Computed values

ordered Cs<sub>2.75</sub>Li<sub>0.25</sub>MnO<sub>4</sub> (I-42m) was studied in r²SCAN+U, where its mean Bader basin volume (Cs) equals 33.9 Å³, its mean Bader basin volume (Li) equals 3.3 Å³, its mean Bader basin volume (Mn) equals 7.7 Å³ and its mean Bader basin volume (O) equals 17.4 Å³.
Within r2SCAN, ordered PbZr<sub>0.75</sub>Ti<sub>0.25</sub>O<sub>3</sub> (Cm) is found to have a mean Bader basin volume (Pb) of 21.2 Å³, a mean Bader basin volume (Zr) of 10.1 Å³, a mean Bader basin volume (Ti) of 7.3 Å³ and a mean Bader basin volume (O) of 13.6 Å³.
AlRh<sub>4</sub>Y<sub>2</sub>Ge<sub>3</sub> (P-4m2) was studied in r2SCAN, where its mean Bader basin volume (Y) equals 15.3 Å³, its mean Bader basin volume (Rh) equals 21.8 Å³, its mean Bader basin volume (Al) equals 7.5 Å³ and its mean Bader basin volume (Ge) equals 16.4 Å³.
Within r2SCAN, CrSbSe (P21/c) is found to have a mean Bader basin volume (Cr) of 12.4 Å³, a mean Bader basin volume (Sb) of 28.8 Å³ and a mean Bader basin volume (Se) of 26.4 Å³.
Pt<sub>2</sub>Co (Immm) was studied in r2SCAN, where its mean Bader basin volume (Co) equals 10.0 Å³ and its mean Bader basin volume (Pt) equals 16.1 Å³.
InMnCs<sub>2</sub>Cl<sub>6</sub> (R-3m) was studied in r²SCAN+U+rVV10, where its mean Bader basin volume (Cs) equals 38.0 Å³, its mean Bader basin volume (Mn) equals 11.5 Å³, its mean Bader basin volume (In) equals 19.8 Å³ and its mean Bader basin volume (Cl) equals 31.1 Å³.
Sr3CaPd2 (C2/m) was studied in r²SCAN+rVV10, where its mean Bader basin volume (Sr) equals 34.0 Å³, its mean Bader basin volume (Ca) equals 27.4 Å³ and its mean Bader basin volume (Pd) equals 40.2 Å³.
CoPtGe2 (Pmc21) was studied in r2SCAN, where its mean Bader basin volume (Co) equals 11.7 Å³, its mean Bader basin volume (Pt) equals 18.9 Å³ and its mean Bader basin volume (Ge) equals 13.8 Å³.